With PBEsol on rescaled r2SCAN geometries, we obtain for one O atom captured by the Co monovacancy in cobalt monosilicide in P2₁3 (remark: not checked against measurements) a log₁₀(N_vac/N_host) for a trapped O fraction of 0.5 at T = 100 °C of -24.3, a log₁₀(N_vac/N_host) for a trapped O fraction of 0.5 at T = 400 °C of -13.7 and a log₁₀(N_vac/N_host) for a trapped O fraction of 0.5 at T = 800 °C of -8.8. Calculations on the O–vacancy complex in cobalt metal in P6₃/mmc (FM spin configuration) with RPBE (remark: not checked against measurements) yield a log₁₀(N_vac/N_host) for a trapped O fraction of 0.5 at T = 100 °C of -15.5, a log₁₀(N_vac/N_host) for a trapped O fraction of 0.5 at T = 400 °C of -9.0 and a log₁₀(N_vac/N_host) for a trapped O fraction of 0.5 at T = 800 °C of -6.0. With DFT-r2SCAN, we obtain for one O atom captured by the Si monovacancy in titanium disilicide in Fddd (remark: not checked against measurements) a log₁₀(N_vac/N_host) for a trapped O fraction of 0.5 at T = 100 °C of -27.4, a log₁₀(N_vac/N_host) for a trapped O fraction of 0.5 at T = 400 °C of -15.3 and a log₁₀(N_vac/N_host) for a trapped O fraction of 0.5 at T = 800 °C of -9.7. With PBEsol on rescaled r2SCAN geometries, we obtain for one O atom captured by the Al monovacancy in platinum dialuminide in Fm-3m (remark: not checked against measurements; a lower, broken-up form of the interstitial isn't counted) a log₁₀(N_vac/N_host) for a trapped O fraction of 0.5 at T = 100 °C of -15.3, a log₁₀(N_vac/N_host) for a trapped O fraction of 0.5 at T = 400 °C of -8.6 and a log₁₀(N_vac/N_host) for a trapped O fraction of 0.5 at T = 800 °C of -5.5. With PBEsol on rescaled r2SCAN geometries, we obtain for one O atom captured by the Ru monovacancy in ruthenium monoaluminide in Pm-3m (remark: not checked against measurements) a log₁₀(N_vac/N_host) for a trapped O fraction of 0.5 at T = 100 °C of -13.8, a log₁₀(N_vac/N_host) for a trapped O fraction of 0.5 at T = 400 °C of -8.0 and a log₁₀(N_vac/N_host) for a trapped O fraction of 0.5 at T = 800 °C of -5.4. With r2SCAN+rVV10 on rescaled r2SCAN geometries, we obtain for one O atom captured by the Sc monovacancy in scandium trialuminide in Pm-3m (remark: not checked against measurements) a log₁₀(N_vac/N_host) for a trapped O fraction of 0.5 at T = 100 °C of -4.0, a log₁₀(N_vac/N_host) for a trapped O fraction of 0.5 at T = 400 °C of -2.5 and a log₁₀(N_vac/N_host) for a trapped O fraction of 0.5 at T = 800 °C of -1.8. With r2SCAN+rVV10 on rescaled r2SCAN geometries, we obtain for one O atom captured by the Rh monovacancy in rhodium aluminide in Pm-3m (remark: not checked against measurements) a log₁₀(N_vac/N_host) for a trapped O fraction of 0.5 at T = 100 °C of -34.2, a log₁₀(N_vac/N_host) for a trapped O fraction of 0.5 at T = 400 °C of -19.2 and a log₁₀(N_vac/N_host) for a trapped O fraction of 0.5 at T = 800 °C of -12.3. Calculations on one O atom captured by the N monovacancy in titanium(III) nitride in Fm-3m with DFT-r2SCAN (remark: not checked against measurements) yield a log₁₀(N_vac/N_host) for a trapped O fraction of 0.5 at T = 100 °C of -90.8, a log₁₀(N_vac/N_host) for a trapped O fraction of 0.5 at T = 400 °C of -50.6 and a log₁₀(N_vac/N_host) for a trapped O fraction of 0.5 at T = 800 °C of -32.0. Calculations on one O atom captured by the Ta monovacancy in tantalum(III) nitride in P-62m (energetically most favorable Ta site) with DFT-r2SCAN (remark: not checked against measurements) yield a log₁₀(N_vac/N_host) for a trapped O fraction of 0.5 at T = 100 °C of -4.2, a log₁₀(N_vac/N_host) for a trapped O fraction of 0.5 at T = 400 °C of -2.7 and a log₁₀(N_vac/N_host) for a trapped O fraction of 0.5 at T = 800 °C of -2.1. With RPBE on rescaled r2SCAN geometries, we obtain for one O atom captured by the Ni monovacancy in trinickel silicide in Pm-3m (remark: not checked against measurements) a log₁₀(N_vac/N_host) for a trapped O fraction of 0.5 at T = 100 °C of -20.0, a log₁₀(N_vac/N_host) for a trapped O fraction of 0.5 at T = 400 °C of -11.6 and a log₁₀(N_vac/N_host) for a trapped O fraction of 0.5 at T = 800 °C of -7.7. With RPBE on rescaled r2SCAN geometries, we obtain for one O atom captured by the Al monovacancy in copper dialuminide in I4/mcm (remark: not checked against measurements) a log₁₀(N_vac/N_host) for a trapped O fraction of 0.5 at T = 100 °C of -5.7, a log₁₀(N_vac/N_host) for a trapped O fraction of 0.5 at T = 400 °C of -3.5 and a log₁₀(N_vac/N_host) for a trapped O fraction of 0.5 at T = 800 °C of -2.5. With PBEsol on rescaled r2SCAN geometries, we obtain for one O atom captured by the Si monovacancy in dipalladium silicide in P-62m (energetically most favorable Si site) (remark: not checked against measurements) a log₁₀(N_vac/N_host) for a trapped O fraction of 0.5 at T = 100 °C of -11.7, a log₁₀(N_vac/N_host) for a trapped O fraction of 0.5 at T = 400 °C of -6.7 and a log₁₀(N_vac/N_host) for a trapped O fraction of 0.5 at T = 800 °C of -4.3. With PBEsol on rescaled r2SCAN geometries, we obtain for O trapped at a vacancy of Mo in Mo3Si in Pm-3n (remark: not checked against measurements) a log₁₀(N_vac/N_host) for a trapped O fraction of 0.5 at T = 100 °C of -29.8, a log₁₀(N_vac/N_host) for a trapped O fraction of 0.5 at T = 400 °C of -16.8 and a log₁₀(N_vac/N_host) for a trapped O fraction of 0.5 at T = 800 °C of -10.8. With DFT-r2SCAN, we obtain for one O atom captured by the Ti monovacancy in dititanium nitride in P4₂/mnm (remark: not checked against measurements) a log₁₀(N_vac/N_host) for a trapped O fraction of 0.5 at T = 100 °C of -6.1, a log₁₀(N_vac/N_host) for a trapped O fraction of 0.5 at T = 400 °C of -3.6 and a log₁₀(N_vac/N_host) for a trapped O fraction of 0.5 at T = 800 °C of -2.4. With r2SCAN+rVV10 on rescaled r2SCAN geometries, we obtain for the O–vacancy complex in elemental rhodium in Fm-3m (remark: not checked against measurements) a log₁₀(N_vac/N_host) for a trapped O fraction of 0.5 at T = 100 °C of -23.8, a log₁₀(N_vac/N_host) for a trapped O fraction of 0.5 at T = 400 °C of -13.7 and a log₁₀(N_vac/N_host) for a trapped O fraction of 0.5 at T = 800 °C of -9.0. Calculations on O trapped at a vacancy of Al in Ru2Al3 in I4/mmm (the lowest of the inequivalent Al sites) with PBEsol on rescaled r2SCAN geometries (remark: not checked against measurements) yield a log₁₀(N_vac/N_host) for a trapped O fraction of 0.5 at T = 100 °C of -17.2, a log₁₀(N_vac/N_host) for a trapped O fraction of 0.5 at T = 400 °C of -9.8 and a log₁₀(N_vac/N_host) for a trapped O fraction of 0.5 at T = 800 °C of -6.4. With PBEsol on rescaled r2SCAN geometries, we obtain for O trapped at a vacancy of Al in Ni3Al in Pm-3m (remark: not checked against measurements; run without spin, though r2SCAN would give the crystal moments) a log₁₀(N_vac/N_host) for a trapped O fraction of 0.5 at T = 100 °C of -16.0, a log₁₀(N_vac/N_host) for a trapped O fraction of 0.5 at T = 400 °C of -9.3 and a log₁₀(N_vac/N_host) for a trapped O fraction of 0.5 at T = 800 °C of -6.1.